Simulation summary

We ran GGA-PBEsol on BaPt₂As₂ (100) (I4/mmm, No. 139) (4.5 Å film) and found that its WF is 3.6 eV.
When an isolated sheet of Sb₆SeTe₈ (C2/m, No. 12) (2 layers) is calculated with PET-OMat-S+D3(BJ) (machine-learned potential), the energy of cleavage is 0.4 J m⁻².
We ran mBEEF on substitutional Fe on the Ru site in Sr₂RuNbO₆ (Fm3̄m, No. 225) (1 in 4) and found that its DOS within ~0.4 eV of EF is 0.179 states/eV per atom, its spin polarization around the Fermi energy is -86.33 %, its net magnetic moment of the simulation cell (spin only) is 8 μ_B and its max. atomic spin moment ms is 4.084 μ_B.
We ran PET-OMAD-S+D3(BJ) (machine-learned potential) on substitutional Li on the In site in InSiTe₃ (P3̄1m, No. 162) (1 in 6) and found that its substitution energy E_sub is -0.2 eV.
We ran LDA on substitutional Bi on the Sb site (site 2 of 2) in CaRhSb₂ (R3m, No. 160) (1 in 16) (remark: doubtful: it includes the strain energy of another functional's geometry) and found that its substitution energy E_sub is 0.4 eV.
When Ti₃Rh₂Pd (110) (P4/mmm, No. 123) (4.1 Å film) is calculated with r²SCAN, the WF is 4.1 eV.
When substitutional Ge on the Ga site (4-fold site) in Ga₂Se₃ (gallium sesquiselenide) (C2/m, No. 12) (1 in 12) is calculated with r2SCAN+rVV10+SOC (remark: doubtful: a missing or small moment may come from starting with too little spin, or none), the theoretical maximum gap around the Fermi energy is 0.875 eV and the theoretical energy gap between occupied and unoccupied states is 0.000 eV. Experimentally, undoped Ga2Se3 (phase not stated) has a band gap of 2.0 eV.
We ran LDA on a (100) film of PdAu (about 9 Å thick ({0001} on the underlying hexagonal axes), with Hg for the outermost Au) and found that its theoretical bandgap energy is 0.0 eV.
When Cu substituting for Zn (site 1 of 2) in Cd3ZnS4 (P3m1) (1 in 6) is calculated with GGA-PBEsol (remark: doubtful: the moment doesn't fit the electron count, so bands are partly filled on this k-mesh), the net magnetic moment of the simulation cell (spin only) is 0.750 μ_B and the max. atomic spin moment ms is 0.261 μ_B.
When CaLa₂Pd (110) (Pnma, No. 62) (9.0 Å film) is calculated with r2SCAN-L, the DOS within ~0.2 eV of EF is 1.303 states/eV per atom.
We ran PET-OMat-S (machine-learned potential) on Ta10Nb3 (P-1) and found that its average volume per atom is 18 Å3/atom.
When YSi2 (P6/mmm) is calculated with vdW-DF-C09, the DOS within ~0.4 eV of EF is 0.521 states/eV per atom.